Compound	Theory	Result
P in place of Ge in the film of an a-Ti0.50(Si,Ge)0.50-on-Si0.5Ge0.5 contact (site 6 of wide sample 4, coordination 5 Ti + 1 Ge + 1 Si)	HSE06 (VASP, unrelaxed, spin: True)	segregation energy E_seg from the bulk -1.09 eV; electron SBH shift -0.003 eV
P-doped a-Ti0.50Si0.50/Si contact (sample 1, dopant on Si site 9 in the film, coordination 6 Ti + 3 Si)	r²SCAN (VASP, relaxed, k points: 4)	segregation energy E_seg from the bulk -0.97 eV; electron SBH shift 0.024 eV; volume increase due to the dopant 0.532 Å³
indium impurity occupying silicon site 3 in plane 5, surrounded by 4 Si, at an amorphous Ti0.50Si0.50 contact on silicon (sample 8)	r²SCAN (VASP, unrelaxed, k points: 4, spin orbit: False)	segregation energy E_seg from the bulk -0.27 eV; electron SBH shift 0.859 eV
B-doped a-Ti0.50Si0.50/Si contact sample 7 (dopant on Si site 3, layer 1, coordination: 4 Ti + 2 Si)	r²SCAN (our DFT code, on VASP's structure, k points: 4)	segregation energy E_seg from the bulk -0.24 eV; electron SBH shift 0.09 eV
Ga for Si in the film (site 1, with 2 Ge and 2 Si as neighbours) at a contact of amorphous Ti0.50(Si,Ge)0.50 on Si0.5Ge0.5, sample 11	r²SCAN (our DFT code, on VASP's structure, k points: 4)	segregation energy E_seg from the bulk -0.54 eV; electron SBH shift 0.096 eV
As for Ge in plane 4 (site 3, with 1 Ge and 3 Si as neighbours) at a contact of amorphous Ti0.50(Si,Ge)0.50 on Si0.5Ge0.5, sample 2	r²SCAN (VASP, unrelaxed)	segregation energy E_seg from the bulk -0.3 eV; electron SBH shift -0.415 eV
Sb in a void on the film side of the a-Ti0.50(Si,Ge)0.50/Si0.5Ge0.5 interface (sample 17, site 3, coordinated by 4 Ti, 3 Ge and 3 Si)	HSE06 with spin–orbit coupling	segregation energy E_seg from the bulk -1.88 eV; electron SBH shift -0.014 eV
antimony impurity occupying silicon site 1 in plane 4, surrounded by 4 Si, at an amorphous Mo0.33Si0.67 contact on silicon (sample 2)	HSE06 with spin–orbit coupling	segregation energy E_seg from the bulk -0.66 eV; electron SBH shift -0.805 eV
boron impurity occupying germanium site 2 in plane 3, surrounded by 4 Ge, at an amorphous Ti0.50Ge0.50 contact on germanium (sample 1)	HSE06 with spin–orbit coupling	segregation energy E_seg from the bulk -0.16 eV; electron SBH shift 0.420 eV
B substituting for Si on the film side of the a-Ti0.50(Si,Ge)0.50/Si0.5Ge0.5 contact (site 1, coordinated to 1 Ti, 3 Ge and 1 Si, sample 18)	HSE06 with spin–orbit coupling	segregation energy E_seg from the bulk -0.07 eV; electron SBH shift 0.120 eV
C-doped a-Ti0.50Si0.50/Si contact (sample 17, dopant on Si site 10 in the film, coordination 6 Ti + 1 Si)	HSE06 with spin–orbit coupling	segregation energy E_seg from the bulk -0.85 eV; electron SBH shift 0.024 eV
boron impurity occupying silicon site 2 in plane 2, surrounded by 4 Si, at an amorphous Ni0.50Si0.50 contact on silicon (sample 3)	r²SCAN (VASP, unrelaxed, k points: 2)	segregation energy E_seg from the bulk -0.23 eV; electron SBH shift 0.269 eV
S-doped a-Ti0.62(Si,Ge)0.38/Si0.5Ge0.5 contact (sample 3, dopant on Ge site 3 in plane 3, next to 1 Ti, 1 Ge and 2 Si)	HSE06 with spin–orbit coupling	segregation energy E_seg from the bulk -2.40 eV; electron SBH shift -0.510 eV
C-for-Si substitution in layer 3 of a-Ti0.62(Si,Ge)0.38/Si0.5Ge0.5 interface sample 1 (site 1, NN: 2 Ge + 2 Si)	HSE06 with spin–orbit coupling	segregation energy E_seg from the bulk 0.05 eV; electron SBH shift -0.045 eV
Sn for Si in plane 5 (site 1, with 4 Si as neighbours) at a contact of amorphous Mo0.33Si0.67 on Si, sample 3	r²SCAN (VASP, relaxed, force limit: 0.01, spin orbit: False)	segregation energy E_seg from the bulk 0.07 eV; electron SBH shift -0.024 eV; volume increase due to the dopant 7.33 Å³
Ga impurity occupying Si site 6 in layer 2 of an amorphous Ti0.50Si0.50 contact to Si (2 Ti and 4 Si neighbors, wide sample 3)	r²SCAN (VASP, unrelaxed, cutoff ev: 500, datasets: semicore)	segregation energy E_seg from the bulk -0.88 eV; electron SBH shift 0.07 eV
antimony impurity occupying silicon site 1 in plane 2, surrounded by 4 Si, at an amorphous Ti0.50Si0.50 contact on silicon (sample 1)	HSE06 with spin–orbit coupling	segregation energy E_seg from the bulk -0.81 eV; electron SBH shift -0.072 eV
Sn-doped a-Ti0.33(Si,Ge)0.67/Si0.5Ge0.5 contact (sample 2, dopant on Ge site 3 in plane 1, next to 1 Ti, 2 Ge and 1 Si)	HSE06 with spin–orbit coupling	segregation energy E_seg from the bulk -0.4 eV; electron SBH shift -0.028 eV
sample 3 of the Si0.5Ge0.5/amorphous Ni0.50(Si,Ge)0.50 junction with P in place of Si at site 1 of plane 4 (coordination shell: 4 Si)	r²SCAN (our DFT code, unrelaxed, k points: 2)	segregation energy E_seg from the bulk -0.48 eV; electron SBH shift -0.550 eV
P for Si in plane 2 (site 4, with 4 Si as neighbours) at a contact of amorphous Pt0.50Si0.50 on Si, sample 2	r²SCAN (our DFT code, on VASP's structure, spin orbit: False)	segregation energy E_seg from the bulk -0.93 eV; electron SBH shift -0.404 eV
S for Ge in the film (site 7, with 4 Ti and 1 Ge as neighbours) at a contact of amorphous Ti0.50Ge0.50 on Ge, sample 2	HSE06 with spin–orbit coupling	segregation energy E_seg from the bulk -3.32 eV; electron SBH shift -0.023 eV
selenium impurity in a cavity of the amorphous Ti0.50Si0.50 overlayer at its contact with the silicon substrate (site 2, neighbouring 2 Ti and 6 Si, sample 1)	r²SCAN (VASP, relaxed, cutoff ev: 420, datasets: semicore)	segregation energy E_seg from the bulk -1.86 eV; electron SBH shift 0.06 eV; volume increase due to the dopant 13.5 Å³
phosphorus impurity occupying silicon site 3 in plane 3, surrounded by 4 Si, at an amorphous Co0.50Si0.50 contact on silicon (sample 2)	r²SCAN (VASP, relaxed, k points: 4)	segregation energy E_seg from the bulk -0.66 eV; electron SBH shift -0.560 eV; volume increase due to the dopant -1.39 Å³